* B20 manganese monosilicide: PBE unit-cell edge length a 4.518 Å, mass density 5.980 g/cm^3, mean nearest-neighbour distance 2.279 Å, min. Si–1NN distance 2.279 Å, largest Si–ligand distance in the first coordination shell 2.793 Å; vs expt.: a = 4.559 Å (B20, polycrystal, XRD Rietveld refinement), density = 5.98 g/cm³ (cubic)
* rhombohedral germanium monotelluride, (0001) biaxial strain, ε = +1.5%: PBEsol unit-cell edge length a 4.225 Å, cell parameter along the c axis 10.32 Å, mass density 6.250 g/cm^3, mean nearest-neighbour distance 2.855 Å, min. Ge–1NN distance 2.855 Å, largest Ge–ligand distance in the first coordination shell 3.128 Å; vs expt.: unstrained GeTe (R3m): density = 6.14 g/cm³; unstrained GeTe (rhombohedral, R3m): a = 4.17, c = 10.71 Å
* FeCoW2O8 (P2), +3% biaxial strain in the (001) plane: PBE unit-cell edge length a 4.841 Å, unit-cell parameter b 5.909 Å, cell parameter along the c axis 4.865 Å, mass density 7.284 g/cm^3, mean nearest-neighbour distance 1.903 Å, min. Co–1NN distance 2.066 Å
* ordered Zr0.5Ti0.5Ge (Pmma), (001) biaxial strain, ε = -1%: PBEsol unit-cell edge length a 7.513 Å, unit-cell parameter b 3.783 Å, cell parameter along the c axis 4.787 Å, mass density 6.941 g/cm^3, mean nearest-neighbour distance 2.669 Å, min. Ti–1NN distance 2.668 Å
* NbSiC2 (R3m): PBEsol unit-cell edge length a 3.187 Å, cell parameter along the c axis 16.57 Å, mass density 4.956 g/cm^3, mean nearest-neighbour distance 1.955 Å
* MgLaScO4 (I4mm), at 8 GPa: PBEsol unit-cell edge length a 3.732 Å, cell parameter along the c axis 11.57 Å, mass density 5.610 g/cm^3, mean nearest-neighbour distance 1.958 Å, min. Sc–1NN distance 2.019 Å, largest Sc–ligand distance in the first coordination shell 2.019 Å
* ordered Ge0.5Si0.5O2 (P312): r2SCAN unit-cell edge length a 5.078 Å, cell parameter along the c axis 8.888 Å, mass density 2.756 g/cm^3, mean nearest-neighbour distance 1.640 Å
* HgZnSSe (R3m), external pressure of 1 GPa: PBE unit-cell edge length a 4.076 Å, cell parameter along the c axis 20.54 Å, mass density 6.353 g/cm^3, mean nearest-neighbour distance 2.470 Å, min. Zn–1NN distance 2.442 Å, largest Zn–ligand distance in the first coordination shell 2.454 Å